DFT results

IrNi₂RuSi₈ (P4/mmm) was studied in LDA, where its formation energy equals -0.47 eV per atom.
Within PBEsol, CaGeTe₂ (R3̄m) is found to have a formation energy of -0.81 eV per atom.
Se₅Sn₄Sr (Immm) was studied in PET-MAD-S 1.6 (machine-learned potential), where its formation energy equals -0.80 eV per atom.
As₃Ba₃In₂P (C2) was studied in PBEsol, where its formation energy equals -0.86 eV per atom.
Within r²SCAN, ordered Mg₀.₅Cd₀.₅Sc₄Zr (I4/mmm) is found to have a formation energy of -0.04 eV per atom.
CsZnInBr2Cl4 (C2) was studied in PET-OMat-S (machine-learned potential), where its formation energy equals -1.42 eV per atom.
Within HSE06, ordered Rb₁.₅K₀.₅S (P4̄m2) is found to have a formation energy of -1.09 eV per atom.
Within PET-OMAD-S (machine-learned potential), ordered ZrZnGa₀.₅Al₀.₅ (P6̄m2) is found to have a formation energy of -0.49 eV per atom.